Calculated properties

crystal  space group  case  method  remark  result
Mo1 Si8 Ta1 W1 Zr1  P2  -  DFT (PBEsol)  -  mean density of states in a window of roughly ±0.4 eV centred on E_F 0.350 states/eV per atom; mixing enthalpy with respect to C222 ZrTaW2Si8 and C222 ZrTaMo2Si8 -0.439 meV atom⁻¹
Mo7 N8 W1  P-6m2  B dopant on a N site (site 4 of 4), 12.5% B doping  DFT-LDA  doubtful: the average over energy may be far from the value at the Fermi level itself, and can even change the other way  mean density of states in a window of roughly ±0.4 eV centred on E_F 0.364 states/eV per atom
Mg1 Y2  R32  Sc dopant on an Y site (next to 4 Mg and 8 Y), site fraction 1/16  DFT (PBEsol)  -  mean density of states in a window of roughly ±0.4 eV centred on E_F 1.303 states/eV per atom
AlCu  P-1  neutral Al vacancy (next to 6 Al and 6 Cu), 30-atom cell  DFT (PBE)  -  mean density of states in a window of roughly ±0.4 eV centred on E_F 0.239 states/eV per atom